optB88-vdW run on HfTiNbSi6 (Cm), neutral Si vacancy (next to 4 Hf, 1 Nb and 4 Si), 36-atom cell, from the pure elements (remark: doubtful: it includes the strain energy of another functional's geometry) finished: energy of formation = 1.71 eV
r2SCAN run on gallium antimonide (P42/mnm, no. 136) finished: calculated direct gap E_g,dir = 0.429 eV; vs measured: GaSb (sphalerite, F-43m): band gap = 0.72 eV (at Γ)
LDA run on intermetallic TiCu2Al (Fm-3m, no. 225), Ti-site Ga, 1 in 8 finished: density of states within about 0.4 eV of the Fermi energy = 0.423 states/eV per atom
N12 run on intermetallic AgCu2Zn3 (110) surface (P4/mmm, no. 123), 8.0 Å film (remark: doubtful) finished: density of states within about 0.2 eV of the Fermi energy = 0.405 states/eV per atom
HSE06 run on intermetallic BaLaAu4, (11-20)-oriented slab, about 7 Å thick (on the ordered crystal's own axes), with Pt for the outermost Au (remark: doubtful) finished: density of states within about 0.2 eV of the Fermi energy = 0.275 states/eV per atom
HSE06 run on GeS, N substituting for S in a sheet, 6.25% N (remark: doubtful: a missing or small moment may come from starting with too little spin, or none) finished: workfunction = 6.25 eV
r2SCAN run on barium strontium tin antimonide (Ba2SrSn2Sb4) (C2/m, no. 12), (010) surface, 10.7 Å film finished: average nearest-neighbor distance = 3.066 Å, distance between the top and bottom atomic planes of the slab = 8.618 Å, minimum nearest-neighbour distance = 2.881 Å
r2SCAN run on L12-ordered Au3Cu, Cu-site Pd, 12.5% Pd finished: lattice parameter along the a axis = 4.019 Å, mean dopant-site bond length (CN = 12) = 2.871 Å, change in average atomic volume = 0.609 %
PBEsol run on Ta2Pd9Ga (P4/mmm), neutral Pd vacancy (site 4 of 4), 24-atom cell, from the pure elements finished: energy of formation = 2.02 eV
r2SCAN run on scandium niobium phosphide (ScNbP) (Pnma, no. 62), (010) surface, 5.3 Å film finished: workfunction = 3.54 eV
HSEsol run on Sn5Ge7 (P2), neutral Ge vacancy (site 4 of 4), 24-atom cell finished: density of states within about 0.4 eV of the Fermi energy = 0.199 states/eV per atom
GFN1-xTB (tight binding) run on niobium tungsten molybdenum selenide (NbWMo2Se8) (Cm, no. 8) finished: density of states within about 0.4 eV of the Fermi energy = 0.453 states/eV per atom
r2SCAN run on cadmium zinc sulfide (Cd4Zn3S7) (Imm2, no. 44), S-site P (site 4 of 7), 1 in 14 finished: substitution energy E_sub = 2.55 eV
r2SCAN+rVV10 run on intermetallic Ta4PtNi (101) surface (P4/mcc, no. 124), 5.9 Å film finished: workfunction = 4.42 eV
LDA run on calcium copper gallium germanide (CaCu2GaGe) (Imm2, no. 44) (remark: doubtful: it includes the strain energy of another functional's geometry) finished: formation energy from the elements = -0.34 eV atom⁻¹
PBEsol+DMFT run on Heusler Co2MnGa (Fm-3m, no. 225) finished: maximum long-time d-shell magnetic moment in the paramagnetic phase = 3.295 μ_B, highest instantaneous on-site magnetic moment of the d electrons = 3.506 μ_B
HISS run on calcium tin selenide (CaSn2Se3) (C2/m, no. 12), (010) surface, 6.3 Å film (remark: doubtful) finished: workfunction = 4.84 eV
HSE06 run on AgCuHgSiSe4 (I-4, no. 82), Hg-site Bi, 1 in 4 finished: calculated largest spacing between adjacent energy levels near the Fermi level = 0.418 eV, calculated E_LUMO − E_HOMO = 0.000 eV
PBEsol run on intermetallic SrCaAuAl (Amm2, no. 38) finished: density of states within about 0.2 eV of the Fermi energy = 0.838 states/eV per atom, average band velocity magnitude at E_F = 4.029 10⁵ m/s, Voigt–Reuss–Hill shear modulus = 13.65 GPa, E_VRH = 36.18 GPa, Poisson's ratio (Voigt–Reuss–Hill average) = 0.326, longitudinal wave speed c_L in a polycrystal = 3.192 km s⁻¹
HSE06 run on intermetallic Ba2AuGa3Al4 (P-4m2, no. 115), Ba-site Sr, 1 in 8 finished: substitution energy E_sub = 0.06 eV
PBEsol run on LaCuAuGe2 (I-4m2) finished: formation energy from the elements = -0.62 eV atom⁻¹
HISS run on KBaSb (F-43m), (110) surface, 17.3 Å film finished: calculated E_gap = 1.46 eV
BLYP run on intermetallic HfW2Sn (P21/m, no. 11) finished: density of states within about 0.4 eV of the Fermi energy = 0.555 states/eV per atom
rev-vdW-DF2 run on orthorhombic platinum silicide (Pnma, no. 62), Si-site Na, 1 in 16 (remark: doubtful: it includes the strain energy of another functional's geometry) finished: substitution energy E_sub = 0.72 eV